DFT results

Task: estimate the PBEsol on HSE06 geometries result for an O–S defect pair (O(C)–S(C)) in 4H-silicon carbide (4H polytype, charge +1, spin 1/2, on the hexagonal site of C and the hexagonal site of C, about C1 symmetry, nucleus: Si with 1 O at 1.81 Å and 3 C at 1.84 to 1.87 Å, with the most spin) (remark: probably depends on the cell's size; sensitive to the k-mesh).
Answer: spin density integrated over the atom's Voronoi cell 0.088 electrons

Task: estimate the r2SCAN result for an O atom (neighbours In at 2.17 Å (which has 4 O), In at 2.18 Å (5 O), In at 2.19 Å (6 O), In at 2.33 Å (6 O); 3.61 Å from the defect) at an O vacancy holding two H (charge 0; as two H on metals; the missing O was bonded to 2 In and 1 Zn; nearest metals Zn at 1.9 Å, In at 2.2 Å, In at 2.4 Å, Zn at 3.2 Å and In at 3.4 Å) in a-In-Zn-O (cation ratio In:Zn = 5:1) (remark: such values missed their lab check; a learned potential made the glass; the structure isn't a minimum in HSE06).
Answer: C_Q (e²qQ/h) of ¹⁷O 2.27 MHz and asymmetry parameter η of the electric field gradient tensor 0.67

Task: estimate the LDA result for rs-AlN with 12.5 cation% Li and 25 cation% Si (zero pressure, one Al₃₀Si₁₂Li₆N₄₈ SQS) (remark: the same calculation in r2SCAN+rVV10 missed its lab check).
Answer: total energy relative to the wurtzite structure 220.2 meV per formula unit

Task: estimate the ωB97M-V/C-PCM//B3LYP-D4 result for the aqueous acid etch step on an oxidized Ge nitride surface (cluster GeF₃-NHGe(OH)₃, Ge-N bond hydrolyzed with H₃O⁺) (microsolvated by 3 extra waters, 1 mol/L etchant, associative route) (remark: this method missed its lab check; probably too high, as the hydronium must stay beside the bond).
Answer: ΔG(separated reactants → adduct Int4) at 25 °C -26.9 kJ mol⁻¹, Gibbs energy change from the separated reactants to the fifth transition state (Ge–N bond rupture) at 25 °C 23.2 kJ mol⁻¹ and product-complex free energy at 25 °C, referenced to the free reactants -18.4 kJ mol⁻¹

Task: estimate the LAK ΔSCF on r2SCAN geometries result for an added O atom (bonded to 1 Pt at 2.00 Å and 2 Hf at 2.06 to 2.07 Å; 1.9 Å into the monoclinic HfO2(010) from the electrode's outer plane) at interstitial O (1.9 Å into the monoclinic HfO2(010) from the electrode's outer plane) in a stack of monoclinic HfO₂(010) with platinum(111) top and bottom electrodes (remark: atoms' shifts narrowly missed their lab check; one small model of the interface; the shift's zero is unsure by a few tenths of an eV).
Answer: O 1s core-level shift relative to the mean binding energy 3 to 5.5 Å from the metal in defect-free monoclinic HfO₂(010) -0.89 eV

Task: estimate the HISS result for substitutional N on the O site (N(O)) in rhombohedral LAO (total magnetization (μB): 1 for q = +2, 2 for q = +1, metastable minimum for q = +1) (remark: one charge is never the lowest (negative U); such values missed their lab check).
Answer: vertical optical transition energy for electron ionization at q = +1 2.50 eV and E_em for hole capture at q = +1 (vertical, if radiative) 3.66 eV

Q: What does RPBE on r2SCAN+rVV10 geometries give for a shorted capacitor of polar (Pca21) Hf0.5Zr0.5O2 (111) between Ru(0001) electrodes (6 cation planes thick, ordered alloy, hcp Ru strained to fit the film, abrupt single-domain model, polarization counted from cubic fluorite, with Pt in place of the metal of the electrode's first plane at its top interface, at the bottom electrode) (remark: the same calculation in r2SCAN+rVV10 missed its lab check; includes any change in the interface's bonding)?
A: The n-type SBH difference between polarization states (away from minus toward the electrode) is -0.21 eV.

Task: estimate the r2SCAN ΔSCF on r2SCAN+rVV10 geometries result for an N atom (bonded to C and W) of intact adsorbed W(NtBu)2(NMe2)2 on clean (111) surface of iridium (surface concentration Γ = 0.63 nm⁻²) (remark: not checked against measurements; a charge-transfer final state, so the main line may lie higher).
Answer: core-level N 1s binding-energy shift (relative to N bonded to C and W in gaseous W(NtBu)2(NMe2)2, after adding the adsorbate-free surface's work function) 0.14 eV and final-state (screening) part of the N 1s shift (relative to N bonded to C and W in gaseous W(NtBu)2(NMe2)2, after adding the adsorbate-free surface's work function) -1.98 eV

Task: estimate the r2SCAN result for a Ga atom (neighbours O at 1.82, 1.84, 1.85 and 1.86 Å; nearest metal Ga at 2.80 Å; 2.42 Å from the defect) at interstitial H (charge +1; as a hydroxyl; nearest metals Ga at 2.4 Å, Zn at 2.6 Å, Ga at 2.7 Å, Zn at 2.9 Å and Ga at 3.1 Å) in amorphous Ga-Zn oxide (Ga:Zn = 1:1) (remark: not checked against measurements; a learned potential made the glass; without the cell's charged background, about 0.2 eV higher per unit of positive charge; with the core hole its sign may differ).
Answer: initial-state Ga 1s core-level binding energy shift relative to the Ga average in the defect-free film -0.01 eV and initial-state contribution to the Ga 1s binding energy shift, referenced to the same atom with no defect present 0.35 eV

Task: estimate the r2SCAN result for Cu substituting for Si at the (114)[1-10] symmetric tilt grain boundary in C11b WSi2 (substituting for Si 2.6 Å from the boundary plane, one solute atom per 0.82 nm²) (remark: not checked against measurements).
Answer: energy change on moving the solute from a substitutional site in bulk WSi₂ to the segregation site -0.26 eV

Q: What does HSE06 give for Pt on Si's site with added H near the interface of SiO2 on Si0.75Ge0.25(001) strained to Si (3.4 Å into the Si0.75Ge0.25 from interface 1) (remark: one site in one model)?
A: The net magnetic moment (spin only) in charge state -1 is 0.00 μB.

Task: estimate the HSE06 result for interstitial O in amorphous InGaZnO4 (cooled at 270 K/ps) (at a site where it rests at charge 0 as a peroxide ion, with O bonded to Zn at 1.94 Å, Zn at 1.98 Å, and O bonded to Zn at 1.93 Å, In at 2.15 Å) (remark: a learned potential made the glass; not checked against measurements, and a related check on crystals missed; the RPA puts such levels lower in energy; one site in one model; includes a lasting rearrangement of the glass).
Answer: (2−/0) CTL below the CBM 0.85 eV

Q: What does ωB97M-V//r2SCAN+rVV10 give for MgCp2 adsorbed on bare InP(110) (coverage 0.68 per nm², intact) (remark: the same calculation in r2SCAN+rVV10 missed its lab check; partly dissociated, with a bond stretched by over 18%)?
A: The E_ad (negative values indicate attraction to the surface) is -1.29 eV.

Q: What does PBEsol ΔSCF on r2SCAN+rVV10 geometries give for a surface F atom (bonded to Si of the adsorbate; 0.1 Å above the adsorbate-free surface's top heavy atom) beside reacted SiH2I2 (split into FH2ISi (with F from the slab, with no bond to the surface) and I (on Zn)) on ZnO(101̄0) (wurtzite), fluorinated, 11.9 F per square nanometre (surface concentration Γ = 0.75 nm⁻²) (remark: its lab check passed, but had no case like this; the surface is metastable, as it has a lower form; other products may be lower)?
A: The binding energy E_b of the fluorine 1s level with respect to the vacuum level of the surface without adsorbates (calibrated to one measured line) is 692.48 eV.

Q: What does rev-vdW-DF2 give for MoO₂I₂* → MoOI₂* + O* on Mo(110) precovered with 7.1 CH₃/nm² (periodic surface cell of 1.12 square nanometres) (remark: the saddle has no imaginary mode on a rigid slab)?
A: The d_TS(Mo-O), breaking bond is 3.03 Å, the net adsorbate charge at the transition state from Bader analysis is -2.14 e and the ΔZPE‡ (forward) is -0.02 eV.

Q: What does r2SCAN on HSE06 geometries give for C on O's site next to a vacancy of O in HfO2 (space group Pca21) (charge +1, spin 1/2, on the O site with 4 Hf at a mean 2.18 Å and the O site with 4 Hf at a mean 2.18 Å, about C1 symmetry, nucleus: O with 3 Hf at 2.02 to 2.21 Å, 2.51 Å from the atom with the most spin) (remark: this charge is never the stable one; the electron may be partly the host's own; in a test radical the isotropic part was over 25% off the all-electron value)?
A: The ¹⁷O Fermi contact term is -45.0 MHz and the ¹⁷O anisotropic hfi parameter (A∥ − a)/2 is -12.5 MHz.

Task: estimate the HSE06 on r2SCAN geometries result for an O atom (bonded to 4 In; 3.16 Å from the defect) at an O vacancy holding one H (charge +1; as H on metal; the missing O was bonded to 3 In; nearest metals In at 2.1 Å, In at 2.2 Å, In at 2.2 Å, In at 3.0 Å and In at 3.5 Å) in amorphous In-Ga-Zn oxide (In:Ga:Zn = 4:1:1) (remark: such values missed their lab check; a learned potential made the glass).
Answer: C_Q (e²qQ/h) of ¹⁷O 1.56 MHz

Task: estimate the r2SCAN+rVV10 on rescaled rev-vdW-DF2 geometries result for outward N migration at the mixed Si/Ti termination of C54-TiSi₂(131) (axes a < b < c, the most weakly bound atom of an adsorbed layer of 5.4 N atoms/nm² (4 per cell), with the others left on the surface, from its most stable site up to 2.15 Å deep to that on the surface) (remark: not checked against measurements; metastable, as a structure with a displaced host atom lies lower; a lower route may have been missed; not the effective barrier, as the route passes a lower minimum that would trap the atom).
Answer: energy of the saddle point relative to the starting site, without zero-point energy 0.10 eV

Task: estimate the r2SCAN result for an O atom (bonded to 3 In; to 4 In without the defect; 3.61 Å from the defect) at interstitial H (charge -1; as a hydroxyl; nearest metals In at 2.5 Å, In at 2.6 Å, Ga at 2.6 Å, In at 2.6 Å and In at 2.8 Å) in a-In–Ga–Zn–O with cation ratio In:Ga:Zn = 3:2:1 (remark: such values missed their lab check; a learned potential made the glass; it may ionize in a larger cell; metals trap two of the electrons, and in HSE06 such forms are almost never as stable as charge +1).
Answer: C_Q (e²qQ/h) of ¹⁷O 3.91 MHz and asymmetry parameter η of the electric field gradient tensor 0.89

Task: estimate the HSE06 on r2SCAN+rVV10 geometries result for Al₀.₇₅Sc₀.₂₅N, layered hexagonal, buckling suppressed by constraint, cation-site dopants Mg (2.08%) and Hf (2.08%) (zero pressure, one Al₃₄Sc₁₂HfMgN₄₈ SQS) (remark: not checked against measurements).
Answer: total energy relative to the wurtzite structure 99.9 meV per formula unit

Q: What does RPBE//r2SCAN+rVV10 give for the reaction H(surface) + 1/2 Cl2(g) → Cl(surface) + 1/2 H2(g) on partially Cl-substituted Ge(100)-(2×1):H (one H per dimer atom, 1.6 H nm⁻² exchanged for Cl) (in-plane supercell area: 1.28 nm2) (remark: r2SCAN+rVV10 missed its lab check on metals)?
A: The average ΔE of reaction over the coverage range from zero to the present coverage is -1.48 eV.

Q: What does PBEsol give for the band of the O-H stretch of hydrogen-bonded OH bonded to Si (2 modes per cell) at the reacting site before the step Hf-O-H* + InMe3 → Hf-O-InMe2* + CH4 (earlier: HfCl4 binds at O-H and loses Cl as HCl, then H2O replaces the grafted group's Cl with OH, releasing HCl (three times)) on α-cristobalite SiO2(101) with 4.9 single silanols per nm² (1.6 nm² cell) (remark: not checked against measurements; rough, from few k-points)?
A: The infrared intensity per cell, sum of the two in-plane polarizations is 3400 km/mol.

Task: estimate the rev-vdW-DF2 result for N adatom on the Ru(0001) surface with an initial C₂H₅ areal density of 4.9 nm⁻² (periodic surface cell of 1.02 square nanometres) (remark: this method missed its lab check on clean surfaces; the layer has a lower arrangement that the search missed; the search may have missed a lower arrangement of the layer).
Answer: energy of formation from NH₃(g) and H₂(g) -0.31 eV and adsorption energy difference from the bare surface (positive if weaker) 0.06 eV

Q: What does r2SCAN+rVV10 give for one Cl atom on free-standing monolayer h-BN with a single B vacancy whose 3 rim atoms are replaced by O (remark: bonds of the sheet break open; the atom probably desorbs more easily than it passes)?
A: The ZPE correction to the sheet-crossing activation energy from the adsorbed state is 0.04 eV.

Task: estimate the HSE06 on r2SCAN geometries result for a Ga atom (bonded to 4 O; 3.18 Å from the defect) at interstitial H (charge +1; as a hydroxyl; nearest metals Ga at 2.5 Å, In at 2.9 Å, In at 2.9 Å, Ga at 3.0 Å and Ga at 3.2 Å) in amorphous In-Ga oxide (In:Ga = 1:2) (remark: such values missed their lab check; a learned potential made the glass; the structure isn't a minimum in HSE06; the sign means little, as η is near 1).
Answer: C_Q (e²qQ/h) of ⁷¹Ga 18.1 MHz

Task: estimate the r2SCAN result for an O atom (bonded to 3 Ga; to 4 Ga without the defect; 1.76 Å from the defect) at interstitial H (charge -1; as a hydroxyl; nearest metals Ga at 2.3 Å, Ga at 2.3 Å, Ga at 2.4 Å, Ga at 2.5 Å and Ga at 2.9 Å) in amorphous Ga2O3 (remark: such values missed their lab check; a learned potential made the glass; metals trap two of the electrons; includes a lasting rearrangement of the glass).
Answer: C_Q (e²qQ/h) of ¹⁷O 4.58 MHz and asymmetry parameter η of the electric field gradient tensor 0.89

Task: estimate the DD-PBE0 on HSE06 geometries result for a Mn–N defect pair (Mn(Ga)–Nᵢ) in wurtzite gallium(III) nitride (space group No. 186) (charge 0, spin 5/2, about C1 symmetry, nucleus: N with 1 N at 1.30 Å, 2 Ga at 1.96 to 1.98 Å and 1 Mn at 2.01 Å, part of the defect, 2.01 Å from the atom with the most spin) (remark: a state with opposed spins is lower; not HSE06's ground state).
Answer: isotropic ¹⁴N hfcc 0.44 MHz, dipolar hyperfine coupling T of ¹⁴N (A∥ = A_iso + 2T) 2.84 MHz, ¹⁴N nuclear quadrupole coupling constant -1.92 MHz and spin density integrated over the atom's Voronoi cell 0.144 electrons

Q: What does optB88-vdW on rev-vdW-DF2 geometries give for an ordered monolayer of the carboxylic acid C19H38O2 (R-COOH → RCOO* + H*, R = octadecyl, H* on a surface anion) on pristine (110) face of RuO₂ (3.4 molecules/nm², 2 per cell) (remark: this kind of calculation missed its lab check; r2SCAN+rVV10's magnetism here may be an artefact; such changes were mostly too negative; noisy by about 0.05 eV; without spin, though the layer may be magnetic)?
A: The work-function modification Δϕ due to the coating is -0.84 eV.

Task: estimate the r2SCAN+rVV10//rev-vdW-DF2 result for the reaction NH3* → NH2* + H* on Ru/Si-terminated CsCl-type RuSi(110) precovered with 10.3 Si per nm² (0.97 nm² cell) (remark: not checked against measurements).
Answer: ΔE of reaction with adsorbates at infinite separation -0.44 eV

Task: estimate the PBEsol result for a single Ta adatom on Cu(111) under 3% of biaxial compression (remark: not checked against measurements).
Answer: lowest hopping diffusion barrier 0.039 eV

Task: estimate the HSE06 on r2SCAN geometries result for an O atom (bonded to 2 Ga and 1 Zn; 3.09 Å from the defect) at an O vacancy holding one H (charge +1; as H on metal; the missing O was bonded to 2 Ga and 1 Zn; nearest metals Ga at 1.7 Å, Zn at 2.0 Å, Ga at 2.5 Å, Zn at 2.9 Å and Ga at 3.1 Å) in amorphous Ga-Zn oxide (Ga:Zn = 2:1) (remark: such values missed their lab check; a learned potential made the glass; includes a lasting rearrangement of the glass).
Answer: C_Q (e²qQ/h) of ¹⁷O 5.59 MHz

Q: What does LC-ωPBE-D3(BJ)/SMD//B3LYP-D4 with no outer waters give for the aqueous conversion of [Te(C4H4O6)(OH)2] (seesaw, singlet, ligand bound by 1 alcohol O and 1 carboxyl O, protonated at alcohol O and carboxyl O) to [Te(C4H4O6)(OH)2(H2O)2] (octahedral, singlet, ligand bound by 1 alcohol O and 1 carboxyl O, protonated at alcohol O and carboxyl O) (balanced by liquid water; ligand, in any protonation state: L-tartrate) (remark: not checked against measurements)?
A: The ΔG° at 25 °C is 24.8 kJ mol⁻¹.